Relaxed structures from a DFT study of these cases:
- the reaction Cu* + Cl* + CF3COOH(g) → Cu(CF3COO)* + HCl(g) at a top Cu atom (originally bonded to 4 Cl) on CuCl2(001)
- the reaction Cu(CF3COO)* + Cl* → Cu vacancy + CuCl(CF3COO)(g) at a top Cu atom (originally bonded to 4 Cl) on CuCl2(001)
- the reaction Cu* + 2 Cl* → Cu vacancy + CuCl2(g) at a top Cu atom (originally bonded to 4 Cl) on CuCl2(001)
- the reaction Cu* + 2 Cl* + CF3COOH(g) → Cu vacancy + CuCl(CF3COO)(g) + HCl(g) at a top Cu atom (originally bonded to 4 Cl) on CuCl2(001)
- the etch reaction CuCl2(s) + CF3COOH(g) → CuCl(CF3COO)(g) + HCl(g) of bulk CuCl2 (C2/m)
- a top Cu atom (originally bonded to 4 Cl) carrying 1 CF3COO (the surface has 1 Cl fewer) on CuCl2(001)

They can include metastable forms and reference structures, such as a clean host or a free molecule. Learned potentials proposed many of the starting structures, and made any amorphous part.

A slab (2 C, 59 Cl, 30 Cu, 3 F and 2 O atoms, net moment 30 μB), relaxed in r2SCAN+rVV10 with the first 30 atoms held:
96
Lattice="13.0369 0 0 -2.5868 12.7777 0 0 0 27.5" pbc="T T F"
Cl 9.778 0.508 6
Cl 6.129 1.36 6
Cl 2.48 2.212 6.001
Cl 11.868 3.064 6
Cl 8.219 3.916 6
Cl 4.57 4.767 6.001
Cl 0.921 5.619 6
Cl 10.309 6.471 6
Cl 6.66 7.323 6.001
Cl 3.011 8.175 6
Cl -0.638 9.027 6
Cl 8.75 9.879 6
Cl 5.101 10.73 6
Cl 1.452 11.582 6
Cl -2.197 12.434 6.001
Cu 4.473 0.582 7.36
Cu 0.824 1.434 7.36
Cu 10.212 2.286 7.36
Cu 6.563 3.138 7.36
Cu 2.914 3.989 7.36
Cu -0.735 4.841 7.36
Cu 8.653 5.693 7.36
Cu 5.004 6.545 7.36
Cu 1.355 7.397 7.36
Cu 10.743 8.249 7.36
Cu 7.094 9.1 7.36
Cu 3.445 9.952 7.36
Cu -0.204 10.804 7.36
Cu 9.184 11.656 7.36
Cu 5.535 12.508 7.36
Cl 12.201 0.659 8.714
Cl 8.552 1.511 8.715
Cl 4.904 2.361 8.718
Cl 1.26 3.212 8.72
Cl 10.644 4.066 8.717
Cl 6.995 4.917 8.721
Cl 3.355 5.763 8.726
Cl -0.298 6.619 8.721
Cl 9.087 7.471 8.719
Cl 5.44 8.318 8.724
Cl 1.791 9.173 8.72
Cl -1.86 10.025 8.717
Cl 7.526 10.878 8.717
Cl 3.877 11.732 8.715
Cl 0.227 12.582 8.716
Cl 4.859 0.251 11.691
Cl 1.238 1.102 11.685
Cl 10.623 1.983 11.706
Cl 6.965 2.822 11.737
Cl -0.316 4.537 11.737
Cl 3.832 9.667 11.717
Cl 0.178 10.453 11.72
Cl 9.6 11.3 11.675
Cl 5.935 12.207 11.704
Cl 3.347 3.679 11.845
Cl 9.026 5.376 11.771
Cl 1.814 7.067 11.822
Cl 11.12 7.901 11.763
Cl 7.437 8.743 11.768
Cl 5.315 6.236 12.098
Cu 12.618 0.308 13.027
Cu 7.956 10.565 13.05
Cu 8.991 1.183 13.08
Cu 5.354 1.956 13.102
Cu 1.627 2.847 13.086
Cu 11.073 3.743 13.088
Cu 0.132 6.296 13.127
Cu 9.466 7.133 13.144
Cu 5.68 8.205 13.115
Cu 2.171 8.899 13.102
Cu -1.481 9.69 13.092
Cu 4.263 11.454 13.06
Cu 0.632 12.23 13.076
Cu 7.432 4.546 13.163
Cu 3.9 5.131 13.504
Cl 7.338 0.404 14.446
Cl 3.65 1.226 14.438
Cl -0.026 2.054 14.421
O 4.163 8.085 14.386
Cl 2.553 10.745 14.398
Cl -1.045 11.475 14.43
Cl 8.39 12.345 14.401
Cl 9.437 2.943 14.455
Cl 1.961 4.547 14.543
Cl 11.495 5.515 14.461
Cl 7.853 6.318 14.54
Cl 0.564 8.075 14.496
Cl 9.908 8.925 14.472
Cl 6.333 9.911 14.458
Cl 5.886 3.609 14.562
O 4.296 6.005 15.196
C 4.17 7.233 15.315
C 3.993 7.787 16.753
F 2.827 8.437 16.839
F 4.978 8.648 17.028
F 4.008 6.816 17.656

A slab (2 C, 59 Cl, 30 Cu, 3 F and 2 O atoms, net moment 30 μB), relaxed in r2SCAN+rVV10 with the first 30 atoms held:
96
Lattice="13.0369 0 0 -2.5868 12.7777 0 0 0 27.5" pbc="T T F"
Cl 9.778 0.508 6
Cl 6.129 1.36 6
Cl 2.48 2.212 6.001
Cl 11.868 3.064 6
Cl 8.219 3.916 6
Cl 4.57 4.767 6.001
Cl 0.921 5.619 6
Cl 10.309 6.471 6
Cl 6.66 7.323 6.001
Cl 3.011 8.175 6
Cl -0.638 9.027 6
Cl 8.75 9.879 6
Cl 5.101 10.73 6
Cl 1.452 11.582 6
Cl -2.197 12.434 6.001
Cu 4.473 0.582 7.36
Cu 0.824 1.434 7.36
Cu 10.212 2.286 7.36
Cu 6.563 3.138 7.36
Cu 2.914 3.989 7.36
Cu -0.735 4.841 7.36
Cu 8.653 5.693 7.36
Cu 5.004 6.545 7.36
Cu 1.355 7.397 7.36
Cu 10.743 8.249 7.36
Cu 7.094 9.1 7.36
Cu 3.445 9.952 7.36
Cu -0.204 10.804 7.36
Cu 9.184 11.656 7.36
Cu 5.535 12.508 7.36
Cl 12.204 0.657 8.718
Cl 8.557 1.505 8.719
Cl 4.905 2.363 8.716
Cl 1.256 3.213 8.718
Cl 10.649 4.062 8.72
Cl 6.998 4.914 8.716
Cl 3.344 5.77 8.718
Cl -0.297 6.617 8.723
Cl 9.084 7.471 8.716
Cl 5.434 8.326 8.718
Cl 1.794 9.171 8.725
Cl -1.864 10.029 8.715
Cl 7.526 10.879 8.718
Cl 3.882 11.726 8.723
Cl 0.227 12.585 8.715
Cl 5.45 6.18 11.645
Cl 4.849 0.266 11.699
Cl 6.995 2.772 11.705
Cl 3.298 3.689 11.729
Cl 9.094 5.341 11.708
Cl 11.123 7.941 11.7
Cl 7.464 8.783 11.728
Cl 0.127 10.531 11.703
Cl 1.174 1.165 11.751
Cl 10.614 1.956 11.76
Cl -0.31 4.545 11.795
Cl 9.516 11.366 11.751
Cl 5.908 12.149 11.793
Cl 1.813 7.087 11.944
Cl 3.838 9.562 11.944
Cu 12.588 0.343 13.137
Cu 8.963 1.166 13.124
Cu 5.318 2.016 13.059
Cu 1.67 2.92 13.132
Cu 11.06 3.73 13.125
Cu 7.461 4.533 13.071
Cu 3.881 5.402 13.088
Cu 9.502 7.134 13.062
Cu 5.899 7.874 13.087
Cu -1.495 9.725 13.076
Cu 7.892 10.532 13.129
Cu 0.597 12.28 13.075
Cu 0.052 6.34 13.161
Cu 4.222 11.437 13.16
Cu 2.164 8.866 13.333
O 4.706 6.789 14.29
Cl 3.615 1.311 14.41
Cl 5.801 3.761 14.425
Cl 7.886 6.313 14.427
Cl 9.855 8.943 14.411
Cl -1.108 11.541 14.42
Cl 7.298 0.425 14.495
Cl 0.006 2.143 14.489
Cl 9.398 2.949 14.475
Cl 2.211 4.715 14.489
Cl 11.457 5.509 14.495
Cl 0.278 8.197 14.467
Cl 6.242 9.649 14.486
Cl 2.447 10.846 14.467
Cl 8.326 12.317 14.487
O 3.132 8.07 15.246
C 4.067 7.308 15.307
C 4.618 6.862 16.685
F 4.567 5.528 16.788
F 5.896 7.245 16.807
F 3.916 7.394 17.675

A slab (2 C, 59 Cl, 30 Cu, 3 F and 2 O atoms, net moment 30 μB), relaxed in r2SCAN+rVV10 with the first 30 atoms held:
96
Lattice="13.0369 0 0 -2.5868 12.7777 0 0 0 27.5" pbc="T T F"
Cl 9.778 0.508 6
Cl 6.129 1.36 6
Cl 2.48 2.212 6.001
Cl 11.868 3.064 6
Cl 8.219 3.916 6
Cl 4.57 4.767 6.001
Cl 0.921 5.619 6
Cl 10.309 6.471 6
Cl 6.66 7.323 6.001
Cl 3.011 8.175 6
Cl -0.638 9.027 6
Cl 8.75 9.879 6
Cl 5.101 10.73 6
Cl 1.452 11.582 6
Cl -2.197 12.434 6.001
Cu 4.473 0.582 7.36
Cu 0.824 1.434 7.36
Cu 10.212 2.286 7.36
Cu 6.563 3.138 7.36
Cu 2.914 3.989 7.36
Cu -0.735 4.841 7.36
Cu 8.653 5.693 7.36
Cu 5.004 6.545 7.36
Cu 1.355 7.397 7.36
Cu 10.743 8.249 7.36
Cu 7.094 9.1 7.36
Cu 3.445 9.952 7.36
Cu -0.204 10.804 7.36
Cu 9.184 11.656 7.36
Cu 5.535 12.508 7.36
Cl 12.206 0.653 8.72
Cl 8.554 1.511 8.716
Cl 4.905 2.361 8.718
Cl 1.261 3.21 8.72
Cl 10.647 4.062 8.716
Cl 6.993 4.918 8.717
Cl 3.353 5.765 8.723
Cl -0.304 6.62 8.716
Cl 9.083 7.474 8.717
Cl 5.443 8.319 8.725
Cl 1.785 9.177 8.714
Cl -1.862 10.027 8.718
Cl 7.531 10.873 8.723
Cl 3.876 11.733 8.715
Cl 0.23 12.582 8.717
Cl 9.096 5.331 11.646
Cl 10.64 1.924 11.706
Cl 6.943 2.841 11.728
Cl -0.296 4.492 11.708
Cl 1.731 7.093 11.699
Cl 11.109 7.934 11.728
Cl 3.773 9.683 11.702
Cl 5.907 12.197 11.698
Cl 4.819 0.316 11.751
Cl 1.223 1.107 11.76
Cl 3.335 3.697 11.793
Cl 0.126 10.518 11.75
Cl 9.554 11.301 11.793
Cl 5.458 6.239 11.944
Cl 7.484 8.714 11.943
Cu 12.608 0.317 13.124
Cu 8.963 1.168 13.06
Cu 5.316 2.073 13.131
Cu 1.669 2.882 13.124
Cu 11.106 3.686 13.071
Cu 7.526 4.554 13.089
Cu 0.11 6.286 13.061
Cu 9.544 7.025 13.088
Cu 2.151 8.877 13.075
Cu -1.498 9.683 13.13
Cu 4.241 11.433 13.074
Cu 0.608 12.272 13.136
Cu 3.697 5.491 13.16
Cu 7.868 10.589 13.16
Cu 5.809 8.018 13.332
O 8.35 5.941 14.29
Cl 7.26 0.463 14.409
Cl 9.446 2.913 14.425
Cl 11.532 5.465 14.428
Cl 0.464 8.096 14.41
Cl 2.539 10.693 14.419
Cl 3.651 1.295 14.487
Cl 0.008 2.101 14.474
Cl 5.854 3.867 14.488
Cl 2.065 4.661 14.495
Cl 3.924 7.349 14.466
Cl 9.886 8.8 14.486
Cl 6.092 9.998 14.467
Cl -1.066 11.468 14.487
Cl 8.356 12.354 14.495
O 6.779 7.223 15.248
C 7.713 6.46 15.308
C 8.265 6.012 16.685
F 8.2 4.679 16.791
F 9.546 6.381 16.802
F 7.572 6.553 17.677

A slab (2 C, 59 Cl, 30 Cu, 3 F and 2 O atoms, net moment 30 μB), relaxed in r2SCAN+rVV10 with the first 30 atoms held:
96
Lattice="13.0369 0 0 -2.5868 12.7777 0 0 0 27.5" pbc="T T F"
Cl 9.778 0.508 6
Cl 6.129 1.36 6
Cl 2.48 2.212 6.001
Cl 11.868 3.064 6
Cl 8.219 3.916 6
Cl 4.57 4.767 6.001
Cl 0.921 5.619 6
Cl 10.309 6.471 6
Cl 6.66 7.323 6.001
Cl 3.011 8.175 6
Cl -0.638 9.027 6
Cl 8.75 9.879 6
Cl 5.101 10.73 6
Cl 1.452 11.582 6
Cl -2.197 12.434 6.001
Cu 4.473 0.582 7.36
Cu 0.824 1.434 7.36
Cu 10.212 2.286 7.36
Cu 6.563 3.138 7.36
Cu 2.914 3.989 7.36
Cu -0.735 4.841 7.36
Cu 8.653 5.693 7.36
Cu 5.004 6.545 7.36
Cu 1.355 7.397 7.36
Cu 10.743 8.249 7.36
Cu 7.094 9.1 7.36
Cu 3.445 9.952 7.36
Cu -0.204 10.804 7.36
Cu 9.184 11.656 7.36
Cu 5.535 12.508 7.36
Cl 12.2 0.659 8.714
Cl 8.552 1.511 8.714
Cl 4.903 2.362 8.717
Cl 1.258 3.212 8.719
Cl 10.644 4.067 8.716
Cl 6.995 4.918 8.72
Cl 3.352 5.765 8.725
Cl -0.299 6.62 8.721
Cl 9.087 7.471 8.719
Cl 5.439 8.319 8.723
Cl 1.79 9.174 8.718
Cl -1.862 10.027 8.716
Cl 7.525 10.879 8.716
Cl 3.876 11.732 8.713
Cl 0.226 12.582 8.714
Cl 4.874 0.23 11.669
Cl 1.251 1.071 11.679
Cl 10.648 1.961 11.7
Cl 6.988 2.799 11.725
Cl -0.295 4.518 11.737
Cl 3.853 9.646 11.7
Cl 0.193 10.423 11.712
Cl 9.615 11.268 11.678
Cl 5.963 12.181 11.694
Cl 3.363 3.647 11.826
Cl 9.051 5.35 11.765
Cl 1.834 7.044 11.819
Cl 11.148 7.872 11.768
Cl 7.457 8.718 11.769
Cl 5.337 6.21 12.08
Cu 12.634 0.278 13.026
Cu 4.281 11.437 13.038
Cu 9.013 1.162 13.068
Cu 5.371 1.932 13.083
Cu 1.645 2.816 13.075
Cu 11.096 3.721 13.086
Cu 0.165 6.269 13.138
Cu 9.488 7.104 13.143
Cu 5.695 8.179 13.102
Cu 2.198 8.876 13.095
Cu -1.465 9.668 13.085
Cu 7.972 10.534 13.059
Cu 0.65 12.205 13.061
Cu 7.454 4.522 13.152
Cu 3.918 5.102 13.481
Cl 7.356 0.382 14.429
Cl 3.668 1.204 14.42
Cl -0.008 2.027 14.414
Cl 9.457 2.92 14.448
O 4.169 8.059 14.36
Cl 2.561 10.741 14.366
Cl -1.025 11.451 14.422
Cl 8.404 12.317 14.402
Cl 5.903 3.583 14.544
Cl 1.983 4.513 14.531
Cl 11.52 5.49 14.464
Cl 7.87 6.292 14.533
Cl 0.619 8.04 14.518
Cl 9.931 8.898 14.47
Cl 6.34 9.876 14.464
O 4.313 5.979 15.169
C 4.179 7.206 15.289
C 4.057 7.741 16.738
F 3.275 8.817 16.787
F 5.283 8.086 17.161
F 3.568 6.816 17.557

A molecule (2 C, 1 Cl, 1 Cu, 3 F and 2 O atoms, net moment 1 μB), relaxed in r2SCAN+rVV10:
9
pbc="F F F"
Cu -0.334 -0.676 2.104
Cl -0.673 -1.291 4.022
O -0.649 -1.025 0.198
C 0.034 0.008 -0.033
C 0.241 0.478 -1.48
F 0.569 -0.554 -2.258
F 1.197 1.397 -1.552
F -0.902 1.008 -1.935
O 0.517 0.655 0.934
